Simulation summary

Sr<sub>2</sub>TiSnO<sub>6</sub> (I4/m) was studied in SevenNet-0+D3(BJ) (machine-learned potential), where its volume equals 13 Å³/atom.

Cd3HgS4 (P3m1) (+2% uniaxial strain along [11-20], other dimensions held) was studied in GGA-PBEsol, where its mean electron effective mass equals 0.07 m_e.